Q: What does r²SCAN+D3(BJ)-ATM give for the neutral H_i defect in pyrite-type SnN2 (24-atom simulation cell, Sn-rich chemical potentials)?
A: The formation energy is 2.86 eV.

Q: What does TM give for the neutral Y_Sb defect in monoclinic K2YSbTe4 (P2/m) (32 atoms per supercell, pure elements as reference) (remark: doubtful: it includes the strain energy of another functional's geometry)?
A: The formation energy is -3.73 eV.

Q: What does PBEsol give for the neutral Zr_i defect in orthorhombic YZrZn (Cmcm) (36 atoms per supercell, pure elements as reference)?
A: The formation energy is 2.73 eV.

Task: estimate the HSE06 result for the neutral As_Al defect (site 5 of 5) in rhombohedral ordered AlAs0.6Sb0.4 (R3m) (40 atoms per supercell, pure elements as reference) (remark: doubtful: it includes the strain energy of another functional's geometry).
Answer: formation energy 2.30 eV

Q: What does N12 give for the neutral Va_Ge defect (site 1 of 3) in monoclinic ordered Si0.5Ge0.5 (P21/m) (48-atom simulation cell, Ge-rich chemical potentials) (remark: doubtful: it includes the strain energy of another functional's geometry)?
A: The formation energy is 4.32 eV.

Task: estimate the SOGGA result for the neutral F_i defect in triclinic CdGa2Se2Te2 (P1) (35 atoms per supercell, pure elements as reference) (remark: doubtful: it includes the strain energy of another functional's geometry).
Answer: formation energy -1.65 eV

Task: estimate the SevenNet-l3i5 (machine-learned potential) result for the neutral Va_Si defect (4-fold site) in rhombohedral ordered Hf0.5Ti0.5NiSi (R3m) (24 atoms per supercell, pure elements as reference).
Answer: formation energy 3.31 eV

Task: estimate the TM result for the neutral Va_Cu defect (next to 5 Al, 6 Cu and 1 Ga) in triclinic Cu7GaAl4 (P-1) (24 atoms per supercell, pure elements as reference) (remark: doubtful: it includes the strain energy of another functional's geometry).
Answer: formation energy 1.17 eV

Task: estimate the r²SCAN result for a neutral Sb-on-As antisite (site 1 of 4) in In4Al3As4Sb3 (Imm2) (28-atom cell, from the pure elements).
Answer: formation energy 0.50 eV

Q: What does BLYP+D3 give for a neutral O interstitial in AgAlO2 (I-42d) (32-atom cell, from the pure elements) (remark: doubtful: it includes the strain energy of another functional's geometry)?
A: The formation energy is 0.99 eV.

Q: What does r²SCAN give for the neutral Va_Sc defect (next to 4 In and 8 Sc) in tetragonal Sc6ZnIn (P4/mmm) (32 atoms per supercell, pure elements as reference)?
A: The formation energy is 1.37 eV.

Task: estimate the PET-MAD-S 1.6 (machine-learned potential) result for the neutral Rh_Al defect in hexagonal Hf3RhCoCuAl3 (P-6) (27 atoms per supercell, pure elements as reference).
Answer: formation energy -0.02 eV

Q: What does LDA give for the neutral In_Ti defect (next to 4 Sn and 8 Ti) in tetragonal Ti5In2Sn (I4/mmm) (40 atoms per supercell, pure elements as reference) (remark: doubtful: it includes the strain energy of another functional's geometry)?
A: The formation energy is 0.02 eV.

Task: estimate the rMS-RPBEl result for the neutral Se_S defect (site 3 of 5) in monoclinic CdZn5S5Se (Cm) (36 atoms per supercell, pure elements as reference) (remark: doubtful: it includes the strain energy of another functional's geometry).
Answer: formation energy 0.24 eV

Q: What does LDA give for a neutral Ca vacancy (13-fold site) in Ca2Pb (Pnma) (24-atom cell, Pb-rich) (remark: doubtful: it includes the strain energy of another functional's geometry)?
A: The formation energy is 1.06 eV.

Q: What does PBEsol give for the neutral Va_In defect (6-fold site) in tetragonal MgIn5Se8 (I-4m2) (28 atoms per supercell, pure elements as reference) (remark: doubtful: it relaxed to a cell whose proportions differ from the given one's by over 8%)?
A: The formation energy is 2.03 eV.

Task: estimate the r²SCAN result for the neutral Va_W defect (site 5 of 5) in trigonal W5MoN6 (P3m1) (48 atoms per supercell, pure elements as reference).
Answer: formation energy 1.32 eV

Task: estimate the LDA result for the neutral Va_Nb defect (site 4 of 5) in tetragonal Nb14WFe (P4/mmm) (32 atoms per supercell, pure elements as reference) (remark: doubtful: it includes the strain energy of another functional's geometry).
Answer: formation energy 3.66 eV

Task: estimate the MS1 result for the neutral Va_Se defect in hexagonal YScCSe (P63mc) (32 atoms per supercell, pure elements as reference) (remark: doubtful: it includes the strain energy of another functional's geometry).
Answer: formation energy 3.92 eV

Q: What does r²SCAN+rVV10 give for a neutral Ga-on-Al antisite (next to 1 N) in Ga2AlNP2 (Cm) (36-atom cell, from the pure elements)?
A: The formation energy is 0.46 eV.

Q: What does PBEsol give for the neutral Ga_Pt defect in cubic Pt3In8Ga (Pm-3m) (24 atoms per supercell, pure elements as reference)?
A: The formation energy is 1.59 eV.

Q: What does SCAN+rVV10 give for the neutral K_i defect in monoclinic KCr5S8 (C2/m) (28 atoms per supercell, pure elements as reference) (remark: not the ground state; doubtful: it includes the strain energy of another functional's geometry)?
A: The formation energy is 0.43 eV.

Task: estimate the rMS-RPBEl result for the neutral C_i defect in tetragonal BaPd2P (I41/amd) (32 atoms per supercell, pure elements as reference) (remark: doubtful: it includes the strain energy of another functional's geometry).
Answer: formation energy 2.16 eV

Q: What does LDA give for a neutral Hf vacancy (site 1 of 3) in Hf3Zr3CN5 (P3m1) (36-atom cell, from the pure elements) (remark: doubtful: it includes the strain energy of another functional's geometry)?
A: The formation energy is 4.32 eV.